Simulation summary

| formula | space group | case | method | surface formation energy [J/m2] |
|---|---|---|---|---|
| Pt5RbGe2(100) surface | Immm | - | DFT-r2SCAN | 0.9 |
| V2MnO4(110) surface | I41/amd | - | DFT-r2SCAN | 1.4 |
| AuNiZr(001) surface | I4mm | without spin polarization | DFT-r2SCAN | 1.9 |
| ordered Sn0.5Ge0.5S2(112) surface | I-4 | - | DFT-r2SCAN | 0.4 |
| W5Nb4(219) surface | I4/mmm | - | DFT-r2SCAN | 3.3 |
| Sr2F5(010) surface | Ibam | - | r2SCAN+rVV10 | 0.6 |
| Al2Au2Ce(112) surface | P4/nmm | - | DFT-r2SCAN | 1.2 |
| OsReV2(111) surface | Fm-3m | - | DFT-r2SCAN | 3.5 |
| CuBaTe2(110) surface | P4/nmm | - | r2SCAN+rVV10 | 0.5 |
| BaSb2B2O7 | R32 | (10-14) surface | r2SCAN+rVV10 | 0.6 |
| CuCoCe2Ge4(115) surface | Amm2 | - | r2SCAN+rVV10 | 1.4 |
| YCs3Te3(001) surface | C2/m | - | DFT-r2SCAN | 0.2 |
| GaCo4Nd(21-30) surface | P6/mmm | - | DFT-r2SCAN | 1.7 |